InAgO (space group Cmme, No. 67); DFT (PBE) (remark: doubtful: it includes the strain energy of another functional's geometry); energy of formation: -0.27 eV/atom
ScHf3 (space group P63/mmc); r2SCAN meta-GGA; density of states within about 0.2 eV of the Fermi level: 0.666 states/eV per atom